1. monoclinic MnCsPO3F3 (space group P2_1, #4): DFT-HSE06 sizes of the largest moments within atomic spheres (Mn) 3.25 μB
2. La5In2Si (space group Pbam): DFT-r2SCAN nearest neighbours (La–La) 3.07 Å, nearest neighbours (La–Si) 3.07 Å, nearest neighbours (La–In) 3.32 Å
3. RbPu2Cl7 (space group Cmmm): r²SCAN+U sizes of spin moments (with spin-orbit coupling, Pu) 4.54 μB
4. Ti3AuZn2 (space group P4/mmm): DFT-r2SCAN magnetic moment 0.00 μB per atom